Calculated properties

When an adlayer of CH3C on Si-terminated NiSi2(111) (1.15 nm² cell) is calculated with RPBE//rev-vdW-DF2 (remark: not checked against measurements), the mean reaction energy per adsorbate for forming the adlayer from CH4(g) and H2(g), at 0.9 nm⁻² is 3.09 eV.